{"formula": "Al-terminated NiAl(100) with subsurface interstitial F", "case": "the most weakly bound atom of an adsorbed layer of 4.5 F atoms/nm² (3 per cell), with the others left on the surface, most stable site up to 2.15 Å deep", "xc": "rev-vdW-DF2", "remark": "metastable, as a structure with another adatom moved lies lower", "magnitude of the largest host-atom displacement from all F in the simulation cell [Å]": 1.03, "elastic energy stored in the cell's host lattice by all its fluorine atoms [eV]": 1.59}
{"formula": "free-standing wurtzite (P6_3mc) ZnO(0001) slab with 6 cation layers", "case": "2×2 cell, with 3 × (F⁻ added on the positive face and H⁺ added on the negative face) per 36 Å² cell", "xc": "r²SCAN+rVV10", "remark": "not checked against measurements", "d_1,2 (cation layers numbered from the P+ surface) [Å]": 2.710, "d_2,3 (cation layers numbered from the P+ surface) [Å]": 2.644, "d_3,4 (cation layers numbered from the P+ surface) [Å]": 2.639, "d_4,5 (cation layers numbered from the P+ surface) [Å]": 2.639, "d_5,6 (cation layers numbered from the P+ surface) [Å]": 2.645}
{"formula": "Mo2C", "sg": "Pbcn", "case": "Ge migration by the vacancy mechanism, on Mo's site, paired with a vacancy of Mo, axes a < c < b", "xc": "optB86b-vdW on r²SCAN geometries", "remark": "not checked against measurements", "impurity–vacancy binding energy (positive if attractive) [eV]": 1.10}
{"formula": "AlAs", "sg": "F-43m, No. 216", "case": "knocked-on arsenic atom, bonded to 4 Al, 144-atom cell at 0 K, kicked along [-0.2 -1 -0.57], 29° from pointing at a bonded neighbour, on a line that passes 1.2 Å from the Al atom 2.1 Å ahead", "xc": "r²SCAN molecular dynamics", "remark": "not checked against measurements; from the kinematics of one head-on collision with a free atom", "kinematic threshold energy E_th of incident Xe ions for any lasting lattice damage [eV]": 30.7, "electron beam energy threshold for any lasting displacement damage [keV]": 608}
{"formula": "SiBr2Cl2* → SiBr2Cl* + Cl* elementary reaction on Si-terminated ZrSi2 ((021) facet, axes c < a < b)", "xc": "rev-vdW-DF2", "remark": "DFT didn't follow the whole path", "chlorine-silicon distance in the activated complex (bond being broken) [Å]": 2.06, "imaginary frequency of the transition state (magnitude, rigid slab) [1/cm]": 68, "net charge on the adsorbate at the saddle point (Bader partitioning) [e]": -0.17, "zero-point energy correction to the forward activation energy [eV]": -0.02}
{"formula": "layered hexagonal (held flat) ZnO with Mn on 33.3% of the cation sites", "case": "stress-free, one quasi-random Zn32Mn16O48 cell", "xc": "r2SCAN meta-GGA", "remark": "the same calculation in HSE06 missed its lab check; a structure has almost no gap, so the k-mesh may be too coarse", "theoretical energy band gap (counting any defect levels) [eV]": 0.00}
{"formula": "amorphous silicon oxycarbide with 9% C and no H (modelled as Si42C10O64)", "case": "reaction Si-O + H2S → Si-SH + H-O of one molecule with one Si-O bond, at one 1.63 Å bond picked as typical, with the attacked Si bonded to 4 O, and the leaving O to 2 Si at an angle of 134° to the bond", "xc": "rev-vdW-DF2 on r²SCAN+rVV10 geometries", "remark": "not checked against measurements; the glass is a bond-switching model", "relative energy ΔE of the reactant complex (free gas + empty glass = 0) [eV]": -0.48}
{"formula": "wurtzite ZnO co-doped with Na (25% of cation sites) and Al (25% of cation sites)", "case": "stress-free, one quasi-random Zn24Na12Al12O48 cell", "xc": "HSE06 hybrid DFT", "remark": "not checked against measurements", "k_t² [%]": 14.5}
{"formula": "cubic Y2O3", "sg": "Ia-3", "case": "Zr on Y's site next to interstitial H, charge 0, C1 symmetry, local vibrational mode: the highest of 3", "xc": "r2SCAN meta-GGA", "fractional contribution of the defect's hydrogen atom to the kinetic energy of the mode": 0.98, "angle between ⟨110⟩ and the displacement of the defect H atom [°]": 10}
{"formula": "the reaction CH3N(C)CH2CH(CH3)O* + O* → CH3N(C)CH2C(CH3)O* + OH* on Ni(111)", "xc": "RPBE//rev-vdW-DF2", "activation energy relative to the separately adsorbed reactants [eV]": 1.74}
{"formula": "clean Co(0001)", "case": "surface Co atom (bonded to 9 Co, and to Al of the adsorbate; 0.1 Å above the adsorbate-free surface's top heavy atom; one of 2 alike) beside intact adsorbed AlEt3, coverage 1.19 per nm²", "xc": "r²SCAN ΔSCF on r²SCAN+rVV10 geometries", "remark": "its lab check passed, but had no case like this; partly dissociated, with a bond stretched by over 18%; its calibration, in a metal, may not carry over; at best metastable, as a reacted form is lower; about the mean of a spin-split line", "Co 2p3/2 BE (vs. E_F, one-point calibration to experiment) [eV]": 778.34}
{"formula": "InAs", "sg": "F-43m, No. 216", "case": "(100) surface plane, 18.3 Å slab, with a stepped cut in a cell of 6.11 × 6.11 Å, for the outermost In atom", "xc": "r2SCAN meta-GGA", "remark": "the clean faces are a reconstruction, which may need heat to form; may depend on the slab's thickness", "QTAIM atomic charge [e]": 0.61, "nearest In–As separation [Å]": 2.488}
{"formula": "ZnF2(110) with a single extra ZnF2 formula unit", "case": "reaction Zn* + F* + H(Me2amd)(g) → Zn(Me2amd)* + HF(g) (Me2amd = N,N'-dimethylacetamidinate) at the added Zn atom (originally bonded to 5 F), 1.65 nm² cell", "xc": "rev-vdW-DF2//r²SCAN+rVV10", "remark": "not checked against measurements", "energy change on ligand uptake [eV]": -0.51}
{"formula": "As2Se3 (amorphous)", "case": "reaction As-Se + HF → As-F + H-Se of one molecule with one As-Se bond, mean over 3 typical bonds", "xc": "r²SCAN on r²SCAN+rVV10 geometries", "remark": "barely checked against measurements; a learned potential made the glass; probably about 0.2 eV too low, to judge by coupled cluster on molecules; at some sites a higher saddle may lie on the way", "ΔE‡ (relative to the separated gas molecule and glass) [eV]": 1.13, "reaction barrier measured from the molecule's most stable state beside the bond [eV]": 1.38}
{"formula": "amorphous Ga-Zn oxide (Ga:Zn = 2:1)", "case": "O atom (neighbours Ga at 1.80 Å (which has 4 O), Ga at 1.81 Å (4 O), Zn at 1.94 Å (4 O); 2.79 Å from the defect) at an O vacancy (charge +2; the missing O was bonded to 2 Ga and 1 Zn; nearest metals Zn at 2.2 Å, Ga at 2.7 Å, Ga at 3.3 Å, Ga at 3.5 Å and Zn at 3.5 Å)", "xc": "r2SCAN meta-GGA", "remark": "such values missed their lab check; a learned potential made the glass", "¹⁷O quadrupole coupling constant (C_Q) [MHz]": 4.88, "quadrupolar asymmetry parameter η_Q": 0.44}
{"formula": "monoclinic HfO2", "case": "O self-interstitial neighboring a Sn dopant on a Hf site, charge +1, spin 1/2, about C1 symmetry, nucleus: O with 1 O at 1.37 Å, 2 Hf at 2.16 to 2.26 Å and 1 Sn at 2.40 Å, 1.37 Å from the atom with the most spin", "xc": "DD-PBE0 on HSE06 geometries", "a_iso(¹⁷O) [MHz]": -17.0, "anisotropic ¹⁷O hyperfine coupling constant b (A∥ = a + 2b) [MHz]": -31.2, "C_Q(¹⁷O) [MHz]": -15.4, "N↑ − N↓ in the atom's Voronoi cell [electrons]": 0.154}